wurtzite GaN co-doped with Ca (25% of cation sites) and Ta (12.5% of cation sites), unstressed, disorder represented by a single Ga30Ca12Ta6N48 quasirandom cell; r²SCAN+rVV10; effective CN of N 3.4; mean bond distance of N to its bonded neighbours 1.987 Å
Lu-doped wurtzite Al0.75Sc0.25N with Lu on 2.08% of cation sites, unstressed, disorder represented by a single Al35Sc12LuN48 quasirandom cell; r²SCAN+rVV10; effective CN of N 3.8; mean bond distance of N to its bonded neighbours 1.934 Å
wurtzite GaN co-doped with Ca (8.33% of cation sites) and Si (8.33% of cation sites), (0001)-oriented film at +2% biaxial strain, single Ga40Ca4Si4N48 special quasirandom structure; r²SCAN+rVV10; effective CN of N 3.6; mean bond distance of N to its bonded neighbours 1.944 Å
yttrium-doped Al0.75Sc0.25N, hexagonal BN-like polymorph with planarity enforced, 16.7% cation-site doping, unstressed, disorder represented by a single Al28Sc12Y8N48 quasirandom cell; r²SCAN+rVV10; effective CN of N 4.2; mean bond distance of N to its bonded neighbours 2.042 Å
lanthanum-doped Al0.75Sc0.25N, hexagonal BN-like polymorph with planarity enforced, 16.7% cation-site doping, unstressed, disorder represented by a single Al28Sc12La8N48 quasirandom cell; r²SCAN+rVV10; effective CN of N 3.7; mean bond distance of N to its bonded neighbours 2.020 Å
yttrium-doped Al0.75Sc0.25N, hexagonal BN-like polymorph with planarity enforced, 4.17% cation-site doping, unstressed, disorder represented by a single Al34Sc12Y2N48 quasirandom cell; r²SCAN+rVV10; effective CN of N 4.5; mean bond distance of N to its bonded neighbours 2.007 Å
(Mg, Ti) co-doped layered hexagonal AlN with 12.5% Mg and 12.5% Ti on the cation sites, layers held flat, unstressed, disorder represented by a single Al36Mg6Ti6N48 quasirandom cell; r²SCAN+rVV10; effective CN of N 4.6; mean bond distance of N to its bonded neighbours 1.968 Å
rock-salt AlN co-doped with 12.5 at.% Zn and 12.5 at.% Zr (cation basis), unstressed, disorder represented by a single Al36Zn6Zr6N48 quasirandom cell; r²SCAN+rVV10; effective CN of N 5.7; mean bond distance of N to its bonded neighbours 2.069 Å
wurtzite AlN with Li on 12.5% of the cation sites and Ta on 12.5% of the cation sites, stress-free, one quasi-random Al36Li6Ta6N48 cell; r²SCAN+rVV10; effective CN of N 3.8; mean bond distance of N to its bonded neighbours 1.910 Å
sphalerite-type AlN with Mg and Ti occupying 8.33% and 8.33% of the cation sublattice, respectively, unstressed, disorder represented by a single Al40Mg4Ti4N48 quasirandom cell; r²SCAN+rVV10; effective CN of N 3.9; mean bond distance of N to its bonded neighbours 1.904 Å
wurtzite GaN co-doped with Zn (8.33% of cation sites) and Si (8.33% of cation sites), (0001)-oriented film at +2% biaxial strain, single Ga40Zn4Si4N48 special quasirandom structure; r²SCAN+rVV10; effective CN of N 3.8; mean bond distance of N to its bonded neighbours 1.941 Å
gallium-doped Al0.75Sc0.25N, hexagonal BN-like polymorph with planarity enforced, 16.7% cation-site doping, on a wurtzite-phase (0001) template at 0% epitaxial strain, single quasirandom Al28Sc12Ga8N48 supercell; r²SCAN+rVV10; effective CN of N 3.4; mean bond distance of N to its bonded neighbours 1.881 Å
wurtzite-type Al0.67Sc0.33N substituted with zinc on 18.8% of the cation sites and compensating nitrogen vacancies on 6.25% of the nitrogen sites, unstressed, disorder represented by a single Al23Sc16Zn9N45 quasirandom cell; r²SCAN+rVV10; effective CN of N 3.8; mean bond distance of N to its bonded neighbours 1.957 Å
ZB Al0.67Sc0.33N containing 16.7% yttrium (cation basis), unstressed, disorder represented by a single Al24Sc16Y8N48 quasirandom cell; r²SCAN+rVV10; effective CN of N 3.7; mean bond distance of N to its bonded neighbours 2.001 Å
wurtzite GaN co-doped with Sr (16.7% of cation sites) and Ge (16.7% of cation sites), unstressed, disorder represented by a single Ga32Sr8Ge8N48 quasirandom cell; r²SCAN+rVV10; effective CN of N 3.3; mean bond distance of N to its bonded neighbours 1.944 Å
Gd-doped wurtzite Al0.83Sc0.17N with Gd on 12.5% of cation sites, unstressed, disorder represented by a single Al34Sc8Gd6N48 quasirandom cell; r²SCAN+rVV10; effective CN of N 3.6; mean bond distance of N to its bonded neighbours 1.946 Å
sphalerite-type AlN with Zn and V occupying 16.7% and 8.33% of the cation sublattice, respectively, unstressed, disorder represented by a single Al36Zn8V4N48 quasirandom cell; r²SCAN+rVV10; effective CN of N 3.8; mean bond distance of N to its bonded neighbours 1.892 Å
tetragonal P42/nmc HfO2 co-doped with Nb on 3.12% of cation sites and N on 1.56% of anion sites, unstressed, disorder represented by a single Hf31NbO63N quasirandom cell; r²SCAN+rVV10; effective CN of N 2.6; mean bond distance of N to its bonded neighbours 2.014 Å
lutetium-doped Ga0.75Sc0.25N, hexagonal BN-like polymorph with planarity enforced, 12.5% cation-site doping, unstressed, disorder represented by a single Ga30Sc12Lu6N48 quasirandom cell; r²SCAN+rVV10; effective CN of N 4.1; mean bond distance of N to its bonded neighbours 2.050 Å
ZB Al0.67Sc0.33N:Be (Be on 6.25% of cation sites, compensating V_N on 2.08% of N sites), unstressed, disorder represented by a single Al29Sc16Be3N47 quasirandom cell; r²SCAN+rVV10; effective CN of N 3.7; mean bond distance of N to its bonded neighbours 1.929 Å
wurtzite Al0.75Sc0.25N with Hf on 8.33% of the cation sites and C on 8.33% of the anion sites, stress-free, one quasi-random Al32Sc12Hf4C4N44 cell; r²SCAN+rVV10; effective CN of N 3.8; mean bond distance of N to its bonded neighbours 1.952 Å; effective CN of C 4.1; mean bond distance of C to its bonded neighbours 2.034 Å
wurtzite Al0.67Sc0.33N with La on 8.33% of the cation sites, stress-free, one quasi-random Al28Sc16La4N48 cell; r²SCAN+rVV10; effective CN of N 3.6; mean bond distance of N to its bonded neighbours 1.971 Å